First-principles data

## AgRhO2 (P6_3/mmc, #194)
r2SCAN+U+rVV10 results
magnetization M: 0.0 μ_B/atom

## BaCd11 (I41/amd)
DFT-r2SCAN results
magnetization M: 0.0 μ_B/atom